Calculated properties

ScZr2Mg (I-4m2) by GGA-PBEsol → intrinsic resistivity at 300 K 70.5 μΩ·cm
ordered In0.5Ga0.5P0.25As0.75 (P3m1), +3.6% [0001] uniaxial strain, lateral dimensions fixed by r²SCAN → softest optical mode frequency at q = 0 (negative if unstable) 41.55 1/cm